We ran r2SCAN ΔSCF on r2SCAN+rVV10 geometries on a C atom (bonded to H and 2 C, and to Ti of the surface; one of 2 alike) of intact adsorbed thiophene on clean (100)-oriented TiN surface (coverage 0.86 × 10¹⁴ cm⁻²) (remark: not checked against measurements) and found that its core-level C 1s binding-energy shift (relative to C bonded to H and 2 C in gaseous thiophene, after adding the adsorbate-free surface's work function) is -3.13 eV, its initial-state part of the C 1s shift (relative to C bonded to H and 2 C in gaseous thiophene, after adding the adsorbate-free surface's work function) is -0.49 eV and its final-state (screening) part of the C 1s shift (relative to C bonded to H and 2 C in gaseous thiophene, after adding the adsorbate-free surface's work function) is -2.64 eV.

When a C atom (in C5MoO5; bonded to O and Mo; C-O 1.15 Å, C-Mo 2.04 Å; one of 4 alike) of the adsorbed product of the step Mo(CO)6 → Mo(CO)5* + CO on α-cristobalite SiO2(101) with 4.9 single silanols per nm² (coverage 0.61 per nm²) is calculated with r2SCAN ΔSCF on r2SCAN+rVV10 geometries (remark: not checked against measurements; the product may have lower forms), the core-level C 1s binding-energy shift (relative to C bonded to O and Mo in gaseous hexacarbonylmolybdenum) is -1.11 eV, the initial-state part of the C 1s shift (relative to C bonded to O and Mo in gaseous hexacarbonylmolybdenum) is -0.41 eV and the final-state (screening) part of the C 1s shift (relative to C bonded to O and Mo in gaseous hexacarbonylmolybdenum) is -0.70 eV.

We ran PBEsol ΔSCF on r2SCAN+rVV10 geometries on a C atom (in C5H7O2, which has no bond to the surface; bonded to H and 2 C) of reacted acetylacetone (enol) (split into C5H7O2 (with no bond to the surface) and H (on N)) on β-Si3N4 (0001) facet functionalized with NH2 at 6.0/nm² and NH at 6.0/nm² (coverage 0.67 × 10¹⁴ cm⁻²) (remark: not checked against measurements; other products may be lower) and found that its ΔEB(C 1s) relative to gas-phase acacH (C bonded to H and 2 C) is -2.47 eV.

We ran PBEsol ΔSCF on r2SCAN+rVV10 geometries on a C atom (bonded to H and 2 C, and to Si of the surface; one of 2 alike) of intact adsorbed aniline on clean (100) surface of silicon with p(2×2) ordering of buckled dimers (coverage 0.85 × 10¹⁴ cm⁻²) (remark: not checked against measurements) and found that its core-level C 1s binding-energy shift (relative to C bonded to H and 2 C in gaseous aniline, 1.39 and 1.39 Å from its heavy neighbours) is -0.33 eV.

When a C atom (bonded to H and 2 C, and to 2 Ir of the surface; C-C 1.47 to 1.51 Å, C-surface Ir 2.21 to 2.54 Å) of intact adsorbed CoCp2 on adsorbate-free Ir(111) (coverage 0.98 × 10¹⁴ cm⁻²) is calculated with RPBE ΔSCF on r2SCAN+rVV10 geometries (remark: not checked against measurements; partly dissociated, with a bond stretched by over 18%), the shift in C 1s core ionisation energy (binding energy plus adsorbate-free surface work function) relative to carbon attached to 4 H in CH4 gas is -1.19 eV.

We ran PBEsol ΔSCF on r2SCAN+rVV10 geometries on a C atom (bonded to 3 H and C; one of 2 alike) of intact adsorbed tricarbonyl(2,3-dimethylbutadiene)ruthenium on (0001) face of ruthenium with 25% of its hcp hollows filled by oxygen in a 2×2 superstructure (coverage 0.99 × 10¹⁴ cm⁻²) (remark: not checked against measurements; at best metastable, as a reacted form is lower; the hole is probably overscreened in this small cell) and found that its core-level C 1s binding-energy shift (relative to C bonded to 3 H and C in gaseous Ru(dmbd)(CO)3, after adding the adsorbate-free surface's work function) is -0.67 eV.

When a C atom (bonded to 3 H and C; C-C 1.49 Å) of intact adsorbed acetone on amorphous Al2O3 with 7.2 OH per nm² (coverage 0.90 per nm²) is calculated with HSE06 ΔSCF on r2SCAN+rVV10 geometries (remark: not checked against measurements; one small patch, and a learned potential made the glass; the surface is metastable, as it has a lower form), the core-level C 1s binding-energy shift (relative to C bonded to 3 H and C in gaseous acetone) is 0.53 eV.

We ran r2SCAN ΔSCF on r2SCAN+rVV10 geometries on a C atom (bonded to H and 2 C) of intact adsorbed aniline on clean (110)-oriented RuAl surface (coverage 1.00 × 10¹⁴ cm⁻²) (remark: not checked against measurements) and found that its C 1s XPS chemical shift, vacuum-referenced by adding the adsorbate-free surface's work function, with respect to C bound to H and 2 C in gas-phase aniline (1.39 and 1.40 Å from its heavy neighbours) is -0.77 eV, its initial-state part of the C 1s shift (relative to C bonded to H and 2 C in gaseous aniline, 1.39 and 1.40 Å from its heavy neighbours, after adding the adsorbate-free surface's work function) is 2.07 eV and its final-state (screening) part of the C 1s shift (relative to C bonded to H and 2 C in gaseous aniline, 1.39 and 1.40 Å from its heavy neighbours, after adding the adsorbate-free surface's work function) is -2.84 eV.

We ran PBEsol ΔSCF on r2SCAN geometries on interstitial B in 4H-SiC (P63mc) (4H polytype, charge +1, atom: C with 1 B at 1.74 Å and 4 Si at 1.93 to 1.97 Å, 1.7 Å from the defect) (remark: such values missed their lab check) and found that its C 1s BE shift referenced to the same crystallographic site in the pristine host is 1.38 eV and its C 1s core-level binding energy shift relative to the average over C sites in the perfect crystal is 1.35 eV.

When a C atom (in CHO2; bonded to H and 2 O) of reacted HCOOH (split into CHO2 (on In and Zn) and H (on O)) on bare a-InGaZnO4 (coverage 0.86 × 10¹⁴ cm⁻²) is calculated with PBEsol ΔSCF on r2SCAN+rVV10 geometries (remark: not checked against measurements; one small patch, and a learned potential made the glass; other products may be lower; less sure, as electrons probably drifted into a level that the hole pulls down), the C 1s binding energy shift vs. gaseous HCOOH (reference C bonded to H and 2 O) is -1.15 eV.

We ran RPBE ΔSCF on r2SCAN+rVV10 geometries on a C atom (in CH3; bonded to 3 H, and to 3 Mo of the surface) of reacted AlMe2Cl (split into CH3AlCl (on Mo and O) and CH3 (on Mo)) on p(2×1)-O/Mo(110) (0.5 ML, threefold hollow) (coverage 0.89 × 10¹⁴ cm⁻²) (remark: not checked against measurements; other products may be lower) and found that its C 1s core-level shift (CLS) referenced to C coordinated by 3 H and Al in the free AlMe2Cl molecule, aligned to the vacuum level by adding the adsorbate-free surface's work function is -1.16 eV.

We ran HSE06 ΔSCF on r2SCAN geometries on C on O's site next to a vacancy of O in monoclinic ZrO2 (P21/c) (charge -2, on the O site with 4 Zr at 2.15 to 2.27 Å, atom: C with 4 Zr at 2.11 to 2.18 Å and 2 O at 2.64 to 2.73 Å, part of the defect) (remark: such values missed their lab check) and found that its C 1s XPS chemical shift vs. interstitial C (q = +4) is -12.41 eV.